ωB97M-V/SMD//B3LYP-D4 with 12 explicit outer waters run on the aqueous equilibrium [WO2(H2PO4)(OH)(H2O)2] ⇌ [WO2(HPO4)(OH)(H2O)2]⁻ + H⁺, ligand, in any protonation state: phosphate (remark: this method missed its lab check; the method's mean absolute error on like measurements is 1.6 log units) finished: pK_a at 25 °C = -0.7, ΔG°_rxn(25 °C) = -4.1 kJ/mol